At the r²SCAN level, AlSb (F-43m) with Be on 1.56% of the Al sites (2.7×10²⁰ cm⁻³) (periodic array of neutral dopants, at the undoped r2SCAN+rVV10 lattice) (remark: not checked against measurements) shows a mean Δa/a0 (free cell) of -0.134 %, a doping-induced linear strain coefficient β (ε = βN) of -5.00 Å3 and a theoretical bandgap shift caused solely by the dopants' lattice strain of -0.006 eV. At the r²SCAN level, Zn2SnO4 (P4122) doped to 3.1×10²¹ cm⁻³ with W on the Sn sublattice (25% of sites) (periodic arrangement of neutral dopant atoms, cell size and shape as in the undoped r2SCAN bulk) (remark: not checked against measurements) shows a mean Δa/a0 (free cell) of -0.055 %, a Δc/c upon cell relaxation of 0.382 %, a linear strain transverse to c on releasing the cell constraint of -0.273 %, a doping-induced linear strain coefficient β (ε = βN) of -0.18 Å3 and a theoretical bandgap shift caused solely by the dopants' lattice strain of -0.007 eV.